Computed values

Compound, Space group, System, Method, dNN(N–O) at q = +3 [Å], dNN(N–O) at q = +2 [Å], dNN(N–O) at q = +1 [Å], dNN(N–O) at q = 0 [Å], dNN(N–O) at q = -1 [Å]
monoclinic zirconium dioxide, "P21/c, No. 14", point defect N_i, DD-RSH-CAM, 1.22, 1.32, 1.40, 1.35, 1.43